Simulation summary

Compound; Case; Functional; Remark; Stable charge with the Fermi level at the VBM of amorphous Si3N4 [e]; Stable charge with the Fermi level at the CBM of amorphous Si3N4 [e]
Si dangling bond (backed by two N and one O) with added S near the interface of SiO2 on Si3N4; within non-crystalline Si3N4, 0.7 Å from interface no. 2; HISS; "one site in one model; shallow levels aren't counted; a lower structure may be missing; the passivant also bonds to other atoms; a nearby site is lower; a lower state of another sort isn't counted"; 1; -1